Computed values

Task: estimate the HSE06 result for a H interstitial defect adjacent to an O interstitial defect (H_i–O_i) in beta-silicon nitride (charge 0, spin 1/2, about C1 symmetry, nucleus: Si with 4 N at 1.73 to 1.74 Å, 2.96 Å from the atom with the most spin) (remark: this charge is never the stable one; the isotropic part lacks core polarization).
Answer: isotropic ²⁹Si hyperfine parameter A_iso -2.04 MHz and silicon-29 dipolar hyperfine coupling constant (A∥ − A_iso)/2 -0.47 MHz

Task: estimate the LDA result for rutile TiO2 ((101) film at +1% biaxial strain, space group P21/c, the ideal rutile cell's axes) (remark: not checked against measurements; undoped rutile TiO2 comes out much too soft).
Answer: ionic polarisation using formal charges 0.0 μC cm⁻²

Task: estimate the rev-vdW-DF2//r2SCAN+rVV10 result for the reaction 2 C6H5S* → (C6H5S)2 at a full inhibitor layer of benzenethiol (bound by PhSH → C6H5S* + ½ H2; 5.4 per nm²) on bare Cu(111) (1.48 nm² cell) (remark: r2SCAN+rVV10 missed its lab check on layers' densities and losses; from a constrained structure, not a true saddle).
Answer: activation energy 1.60 eV

Q: What does ωB97X-D3(BJ) give for gaseous FeF(CO)⁻ (triplet, anion of: carbonylfluoroiron)?
A: The Fe–F interatomic distance is 1.852 Å, the Fe–C interatomic distance is 1.713 Å and the θ(C–Fe–F) is 180 deg.

Q: What does r2SCAN+rVV10 give for the reaction Si-O + H2 → Si-H + H-O of one molecule with one Si-O bond in FSG (SiOF) with 7 at.% F (modeled as Si36F8O68) (at one 1.63 Å bond picked for a low product, with the attacked Si bonded to 4 O, and the leaving O to 2 Si at an angle of 123° to the bond, at the transition state) (remark: the glass is a bond-switching model)?
A: The Bader atomic charge Q of the attacked silicon centre is 3.21 e, the Bader charge on the leaving O atom is -1.53 e, the Bader charge on the attacking H atom of the molecule is -0.50 e and the transferred-H Bader charge is 0.45 e.

Q: What does optB88-vdW//r2SCAN+rVV10 give for an inhibitor layer of CF3COOH (bound by CF3COOH → C2OF3* + O* + ½ H2) on bare W(110) slab (in-plane cell area 1.48 nm²) (remark: r2SCAN+rVV10 missed its lab check on layers' densities and losses; the first product reacted further)?
A: The reaction energy per newly adsorbed molecule as the surface density rises from 0 to 0.7 molecules/nm² is -4.12 eV, the reaction energy per newly adsorbed molecule as the surface density rises from 0.7 to 1.3 molecules/nm² is -4.25 eV, the reaction energy per newly adsorbed molecule as the surface density rises from 1.3 to 2 molecules/nm² is -4.06 eV, the reaction energy per newly adsorbed molecule as the surface density rises from 2 to 2.7 molecules/nm² is -3.39 eV, the reaction energy per newly adsorbed molecule as the surface density rises from 2.7 to 3.4 molecules/nm² is -3.30 eV and the reaction energy per newly adsorbed molecule as the surface density rises from 3.4 to 4 molecules/nm² is -2.03 eV.

Q: What does r²SCAN give for wurtzite-type AlN with boron substituted on 12.5% and gadolinium on 12.5% of the cation sites (zero stress, single Al36B6Gd6N48 SQS, monodomain state) (remark: not checked against measurements)?
A: The e33 is 1.53 C/m2, the e31 is -0.55 C/m2, the e15 is -0.43 C/m2 and the clamped-film piezoelectric coefficient e31,f is -1.17 C/m2.

Q: What does HSE06 give for a Si dangling bond (backed by two Si and one O) with added F near the interface of HfO2/SiO2 on Si(001) (0.6 Å deep in Si, interface 1, top SiO2/Si(001) interface) (remark: one site in one model; the site was built around H, so may be tight; a lower structure may be missing; not checked against measurements)?
A: The reaction energy ΔE for passivation with a reservoir of F2 molecules (Fermi level in the middle of the silicon band gap, negative when exothermic) is -5.19 eV and the reaction energy ΔE of defect + HF → passivated defect + 1/2 H2 (Fermi level at Si midgap, negative when exothermic) is -2.28 eV.

Q: What does r2SCAN + Landauer transport give for Al at the coherent twin boundary of a Σ3 (111)[1-10] symmetric tilt bicrystal of fcc Ir (substituted for Ir, areal solute concentration 3.12 atoms/nm²) (remark: this method missed its lab check on pure metals' clean boundaries; may not be converged)?
A: The excess specific resistance relative to the clean boundary is 0.283 fΩ m², the RA is 0.381 fΩ m², the mean electron reflection probability is 41.8 % and the Landauer conductance divided by cross-sectional area is 1.098 ×10¹⁵ S/m².

Task: estimate the r2SCAN with semicore states result for the 14 Zn atoms in amorphous In-Ga-Zn oxide (In:Ga:Zn = 2:2:1) (defect-free, quenched sample 1) (remark: such values missed their lab check; a learned potential made the glass).
Answer: average magnitude of the ⁶⁷Zn quadrupole coupling constant C_Q over all Zn atoms 21.6 MHz, average magnitude of C_Q(⁶⁷Zn) for the 11 Zn atoms bonded to 4 O 23.8 MHz and average magnitude of C_Q(⁶⁷Zn) for the 3 Zn atoms bonded to 5 O 13.5 MHz

Q: What does r²SCAN give for Ag substituting for Hf (AgHf) in HZO (space group #7) (polar orthorhombic phase, Hf and Zr in alternate (001) planes, charge -3, atom: Hf with 7 O at 1.95 to 2.27 Å, 3.7 Å from the defect)?
A: The QTAIM atomic charge of Hf in the ground state is 2.61 e and the change in Hf Bader charge relative to the perfect crystal is -0.05 e.

Task: estimate the r2SCAN+rVV10 result for t-phase Hf0.5Zr0.5O2 (space group P42/nmc) with 6.25 cation% La and 6.25 cation% P (zero pressure, one Hf14Zr14La2P2O64 SQS) (remark: the tetragonal cell is distorted, and is tetragonal only on average; the cell is held, and may deform if free).
Answer: effective polar phonon wavenumber 203 cm⁻¹